{"formula": "PtIn2", "sg": "Fm-3m", "case": "-1% equibiaxial strain in (001)", "xc": "PBEsol", "average DOS within approximately ±0.2 eV of the Fermi level [states/eV per atom]": 0.378, "mean Fermi speed [10⁵ m/s]": 11.38, "strain energy E_s [meV atom⁻¹]": 1.649, "average in-plane stress (tensile positive) [GPa]": -1.252}
{"formula": "TeSe", "sg": "P4/mmm", "case": "-0.75% uniaxial strain along [110]", "xc": "LAK", "average DOS within approximately ±0.2 eV of the Fermi level [states/eV per atom]": 0.548, "mean Fermi speed [10⁵ m/s]": 14.14}